Calculated properties

## Os2LaSi2 [I4/mmm, No. 139], J ⟂ [010] within the (101) surface plane, single crystal, Fuchs-Sondheimer-type diffuse surfaces with p = 0
r2SCAN + a Boltzmann size-effect model results
remark: not checked against measurements; its bulk resistivity comes from a calculation that missed its lab check
ρ_film (5 nm, 295 K): 23.3 μΩ-cm
ρ_film (10 nm, 295 K): 18.5 μΩ-cm
ρ_film (20 nm, 295 K): 16.0 μΩ-cm

## C54 TiSi2 [Fddd], (100) top surface, current along [011], single crystal with fully diffuse surfaces, with a the shortest axis and c the longest
r2SCAN + a Boltzmann size-effect model results
remark: not checked against measurements; its bulk resistivity comes from a calculation that missed its lab check
ρ_film (5 nm, 295 K): 25.4 μΩ-cm
ρ_film (10 nm, 295 K): 18.5 μΩ-cm
ρ_film (20 nm, 295 K): 14.8 μΩ-cm